First-principles data

Formula; System; Functional; Remark; Result
ferroelectric orthorhombic hafnium oxide; Ta_Hf-Zr_Hf pair, charge -1, spin 1, about C1 symmetry, nucleus: Zr with 7 O at 2.06 to 2.32 Å, part of the defect, 3.34 Å from the atom with the most spin; HSE06 hybrid DFT; "hardly checked against measurements for such a metal; the isotropic part is numerically unsure by about 3 MHz; the electron may be partly the host's own; the isotropic part lacks core polarization"; "principal ⁹¹Zr hyperfine value (smallest in size) 4.29 MHz; principal ⁹¹Zr hyperfine value (middle in size) 5.67 MHz; principal ⁹¹Zr hyperfine value (largest in size) 6.64 MHz"
the transition state of the gas-phase ligand exchange MoH2Cl2 + BH3 → MoH3Cl + BH2Cl; triplet path; ωB97X-D3(BJ); -; "magnitude of the imaginary frequency 333 cm-1; Mo-B distance (additional bond between the two reactants) 2.36 Å; Mo-B Mayer bond order (additional bond between the two reactants) 0.44; total Hirshfeld charge on the first reactant's atoms -0.06 e; net spin population on the first reactant's atoms 1.89"
m-zirconia; F_O-Sc_Zr pair, charge +1, spin 1/2, on the O site with 3 Zr at a mean 2.09 Å, about C1 symmetry, nucleus: F with 2 Zr at 2.18 to 2.29 Å and 1 Sc at 2.19 Å, part of the defect, 2.79 Å from the atom with the most spin; HSE06 hybrid DFT; -; "net spin on the atom (in its Voronoi cell) 0.007 electrons; net p spin on the atom (in its PAW sphere) 0.006 electrons"
silicon (Si); Se_Si-Cl_i pair, charge 0, spin 1/2, about Cs symmetry, nucleus: Si with 4 Si at 2.36 to 2.37 Å, 5.84 Å from the atom with the most spin, mean of 2 alike; DD-PBE0 on HSE06 geometries; "probably depends on the cell's size; sensitive to the k-mesh; the isotropic part lacks core polarization"; "isotropic ²⁹Si hyperfine coupling a -20.6 MHz; axial ²⁹Si hyperfine coupling b (A∥ = a + 2b) -0.19 MHz"